Computed values

K2ThO3 (Immm, #71)
functional: DFT (PBE)
net moment: 0.00 μB/atom

Ca2LuTaO6 (P2_1/c, #14)
functional: r2SCAN meta-GGA
net moment: 0.00 μB/atom

CaLaSi4 (I-4m2, #119)
functional: r2SCAN meta-GGA
net moment: 0.00 μB/atom

PaPt2In (P6_3/mmc, #194)
functional: r2SCAN meta-GGA
net moment: 0.00 μB/atom

stannite-type CuZn2InS4
functional: r2SCAN meta-GGA
net moment: 0.00 μB/atom

Ra2PbTiO6 (Fm-3m, #225)
functional: r2SCANh
net moment: 0.00 μB/atom

lanthanum copper oxysulfide (P4/nmm, #129)
functional: r2SCAN+rVV10
net moment: 0.00 μB/atom

Ac2MnPdO6 (Fm-3m)
functional: HSE06 hybrid DFT
net moment: 0.05 μB/atom

rubidium auride (P6_3/mmc, #194)
functional: DFT (PBE)
net moment: 0.00 μB/atom

LiTbGa6 (Fm-3m, #225)
functional: r2SCAN meta-GGA
remark: 4f moments left out
net moment: 0.00 μB/atom

Na3Ra2BaP3 (P6_3/mcm, #193)
functional: r2SCAN+rVV10
net moment: 0.00 μB/atom

MgTi2Tc (Fm-3m, #225)
functional: r2SCAN meta-GGA
net moment: 0.00 μB/atom

YRe2 (Fd-3m, #227)
functional: r2SCAN meta-GGA
net moment: 0.00 μB/atom

MgH(BH4) (I2_12_12_1, #24)
functional: r2SCAN meta-GGA
net moment: 0.00 μB/atom

HfPdAl (Pnma, #62)
functional: r2SCAN meta-GGA
net moment: 0.00 μB/atom

β′-AuZn
functional: r2SCAN meta-GGA
net moment: 0.00 μB/atom